Simulation summary

Formula  System  Functional  Remark  Result
a-In–Ga–Zn–O with cation ratio In:Ga:Zn = 1:4:1  O atom (bonded to 3 Ga at 1.84 to 1.95 Å), quenched, defect-free, sample ID 5  r2SCAN  such values missed their lab check; a learned potential made the glass  ¹⁷O NMR quadrupolar coupling parameter C_Q 5.84 MHz; quadrupole asymmetry parameter η 0.40
amorphous indium zinc oxide with an atomic In:Zn ratio of 1:5  O atom (bonded to 4 Zn; 3.70 Å from the defect) at interstitial H (charge -1; as a hydroxyl; nearest metals Zn at 2.5 Å, Zn at 2.6 Å, Zn at 2.6 Å, Zn at 2.7 Å and In at 2.7 Å)  HSE06 on r2SCAN geometries  such values missed their lab check; a learned potential made the glass; it may ionize in a larger cell; metals trap two of the electrons, and in HSE06 such forms are almost never as stable as charge +1; includes a lasting rearrangement of the glass  ¹⁷O NMR quadrupolar coupling parameter C_Q -1.98 MHz
amorphous indium gallium oxide with an atomic In:Ga ratio of 1:5  O atom (bonded to 3 Ga; 3.68 Å from the defect) at interstitial H (charge +1; as a hydroxyl; nearest metals Ga at 2.4 Å, Ga at 2.5 Å, In at 2.5 Å, Ga at 2.7 Å and Ga at 3.3 Å)  LAK on r2SCAN geometries  such values missed their lab check; a learned potential made the glass  ¹⁷O NMR quadrupolar coupling parameter C_Q 6.47 MHz
amorphous In-Zn oxide (In:Zn = 1:2)  O atom (bonded to 2 In and 2 Zn at 1.92 to 2.26 Å), defect-free, quenched sample 6  HSE06 on r2SCAN geometries  such values missed their lab check; a learned potential made the glass  ¹⁷O NMR quadrupolar coupling parameter C_Q 2.43 MHz